Calculated properties

formula & space group & system & method & remark & hole mass (harmonic mean over directions) [m_e] \\
\hline
LiCN & Pnma & +2.4% shear strain between [001] and [010] & r2SCAN meta-GGA & doubtful & 6.727 \\